Computed values

formula & symmetry & method & remark & heat of formation [eV/atom] \\
\hline
monoclinic SiGeP$_2$O & P2$_1$, #4 & r²SCAN & - & -0.65 \\
Al2AsSb & R3m & PET-OMat-S (machine-learned potential) & - & -0.28 \\
tetragonal Pb$_3$STe$_2$ & I4/mmm, #139 & PBEsol & - & -0.38 \\
orthorhombic CdHgZnSe$_3$ & Imm2, #44 & revTPSS & doubtful: it includes the strain energy of another functional's geometry & -0.41 \\
GeSi6C7 & I-4m2 & PBE & - & -0.17 \\
trigonal Sn$_2$GeGa$_5$ & P3m1, #156 & PBEsol & - & 0.12 \\
orthorhombic MgHfO$_3$ & Cmce, #64 & PBE & - & -3.07 \\
Pb2SrF6 & I4/mmm & r2SCAN+rVV10 & - & -3.00 \\
trigonal TiSnS$_3$Se & P3m1, #156 & LDA & - & -1.01 \\
monoclinic AuCu$_5$Sn$_4$Bi$_2$ & Cm, #8 & r²SCAN & - & 0.03 \\
monoclinic In$_4$Ga$_3$BN$_8$ & Pm, #6 & PBEsol & doubtful: it includes the strain energy of another functional's geometry & -0.21 \\
monoclinic Sn$_4$SiGe$_3$ & Pm, #6 & r2SCAN+rVV10 & doubtful: it includes the strain energy of another functional's geometry & 0.05 \\
hexagonal Ba$_3$GaPO$_7$ & P6$_3$mc, #186 & PBEsol & doubtful: it includes the strain energy of another functional's geometry & -2.67 \\
monoclinic YLuTaNbO$_8$ & P2, #3 & LDA & doubtful: it includes the strain energy of another functional's geometry & -3.59 \\
cubic La$_4$Se$_3$S & Pm$\bar{3}$m, #221 & rev-vdW-DF2 & - & -2.08 \\
SnSiC2 & P-4m2 & PET-OMat-S (machine-learned potential) & - & 0.35 \\